formula	symmetry	theory	remark	mixing energy relative to Sr2ZrSnO6 and Sr2ZrPbO6 in the P4/mbm structure [meV atom⁻¹]
Sr4Zr2SnPbO12	P4/m, No. 83	SevenNet-0 (machine-learned potential)	doubtful: the cell and its end members may not have kept one structure	5.857